First-principles data

4H-SiC, complex of an O-on-C substitution and a P-on-Si substitution, 4H polytype, charge +2, spin 1/2, on the hexagonal site of C and the quasi-cubic site of Si, about Cs symmetry, nucleus: Si with 4 C at 1.87 to 1.91 Å, 2.91 Å from the atom with the most spin by HSE06 hybrid DFT (remark: the isotropic part lacks core polarization) -> ²⁹Si principal hyperfine coupling constant (smallest in magnitude) -29.1 MHz, intermediate-magnitude principal value of the ²⁹Si hyperfine tensor -29.9 MHz, ²⁹Si principal hyperfine coupling constant of largest magnitude -41.6 MHz
α-quartz SiO2 [P3221], B on Si's site next to N on O's site, charge -1, spin 1/2, about C1 symmetry, nucleus: Si with 4 O at 1.58 to 1.63 Å, 3.71 Å from the atom with the most spin by HSE06 hybrid DFT (remark: the isotropic part lacks core polarization) -> ²⁹Si principal hyperfine coupling constant (smallest in magnitude) -1.77 MHz, intermediate-magnitude principal value of the ²⁹Si hyperfine tensor -2.17 MHz, ²⁹Si principal hyperfine coupling constant of largest magnitude -3.58 MHz
β-Si₃N₄, C at an interstitial site, charge -1, spin 1/2, about Cs symmetry, nucleus: Si with 4 N at 1.73 to 1.74 Å, 4.8 Å from the atom with the most spin, mean of 2 alike by HSE06 hybrid DFT (remark: the isotropic part lacks core polarization) -> ²⁹Si principal hyperfine coupling constant (smallest in magnitude) -2.39 MHz, intermediate-magnitude principal value of the ²⁹Si hyperfine tensor -2.57 MHz, ²⁹Si principal hyperfine coupling constant of largest magnitude -3.25 MHz
diamond cubic Si [Fd-3m], interstitial Zr, charge 0, spin 1, about C3v symmetry, nucleus: Si with 4 Si at 2.33 to 2.35 Å, 4.54 Å from the atom with the most spin, mean of 6 alike by HSE06 hybrid DFT (remark: the ground state is unsure; not fully relaxed; the isotropic part lacks core polarization) -> ²⁹Si principal hyperfine coupling constant (smallest in magnitude) -8.85 MHz, intermediate-magnitude principal value of the ²⁹Si hyperfine tensor -8.90 MHz, ²⁹Si principal hyperfine coupling constant of largest magnitude -9.28 MHz
ZnO, complex of a Si-on-Zn substitution and a Zn vacancy defect, charge +1, spin 1/2, about C1 symmetry, nucleus: Si with 4 O at 1.62 to 1.67 Å, part of the defect, 5.28 Å from the atom with the most spin by HSE06 hybrid DFT (remark: the isotropic part lacks core polarization) -> ²⁹Si principal hyperfine coupling constant (smallest in magnitude) -0.10 MHz, intermediate-magnitude principal value of the ²⁹Si hyperfine tensor 0.17 MHz, ²⁹Si principal hyperfine coupling constant of largest magnitude 0.19 MHz
Si2N2O [Cmc21], vacancy of N next to a vacancy of Si, charge 0, spin 1/2, about C1 symmetry, nucleus: Si with 2 O at 1.64 to 1.66 Å and 2 N at 1.76 to 1.80 Å, part of the defect, 3.3 Å from the atom with the most spin by HSE06 hybrid DFT (remark: the isotropic part lacks core polarization) -> ²⁹Si principal hyperfine coupling constant (smallest in magnitude) -0.50 MHz, intermediate-magnitude principal value of the ²⁹Si hyperfine tensor 0.53 MHz, ²⁹Si principal hyperfine coupling constant of largest magnitude 0.64 MHz